Formula, Symmetry, Case, Theory, Remark, Result
bismuth oxytelluride, I4/mmm, +1.6% isotropic strain within the (001) plane, DFT-r2SCAN, without LO-TO splitting, highest phonon wavenumber at q = 0 (without LO–TO splitting) 371 cm^-1
Al₄TeSeS₂, R3m, -, rVV10, -, harmonic average of the effective mass of holes over crystal directions 0.315 mₑ; Hill shear modulus 17.23 GPa; polycrystalline Young's modulus (Hill) 43.78 GPa; C11 91.00 GPa; C12 24.95 GPa
B₃AlAsSb₃, R3m, -, rSCAN, doubtful: it includes the strain energy of another functional's geometry, enthalpy of formation 0.32 eV per atom
MgVCl₆, R-3, using the MgCrCl₆ cell parameters, r2SCAN+SOC, -, density of states within about 0.2 eV of the Fermi energy 0.526 states/eV per atom; largest local spin magnetic moment μ_spin 1.162 μB; magnitude of the largest atomic orbital magnetic moment 0.079 μB
Mg₂NbZn₃, P4/mmm, -, r2SCAN+SOC, -, V/N 16.5 Å^3/atom
PbVAsO₆, P312, -, PET-OMat-S (machine-learned potential), -, softest optical mode frequency at q = 0 (negative if unstable) 18.89 cm^-1
MgHgBeS₃, Imm2, -, HSEsol+SOC, without LO-TO splitting, highest phonon wavenumber at q = 0 (without LO–TO splitting) 545 cm^-1
Al₂AsSb, Pmn2₁, using the Ga₂AsSb cell parameters, TASK, -, calculated electronic band gap 1.70 eV
TiRh₇, Fm-3m, -, DFT-r2SCAN, -, softest optical mode frequency at q = 0 (negative if unstable) 117.9 cm^-1
SnGe₃Si₆, R3m, +1.2% isotropic strain within the (0001) plane, MACE-MPA-0 (machine-learned potential), -, softest optical mode frequency at q = 0 (negative if unstable) 50.84 cm^-1
indium monoxide, I4/mmm, -, MACE-MPA-0+D3(BJ) (machine-learned potential), -, V/N 18.6 Å^3/atom
chromium dioxide, Fm-3m, using the WO₂ cell parameters, PBEsol+DMFT, -, largest persistent d-electron local moment in the paramagnet 2.168 μB; maximum equal-time d-shell moment 2.483 μB
Nb4Se3S, P-6m2, -, DFT-r2SCAN, -, softest optical mode frequency at q = 0 (negative if unstable) 93.94 cm^-1
La2CuAu, Amm2, -, PET-MAD-S 1.6 (machine-learned potential), without LO-TO splitting, highest phonon wavenumber at q = 0 (without LO–TO splitting) 124 cm^-1
BaCaAs2, P-6m2, -, optB88-vdW, -, C44 26.73 GPa; ν_VRH 0.258; longitudinal sound speed in the polycrystalline material 4.132 km/s; polycrystalline shear wave velocity 2.359 km/s; θD^el 246.7 K
Rb2MnCl5Br, I4mm, -, r2SCAN+rVV10, -, enthalpy of formation -1.79 eV per atom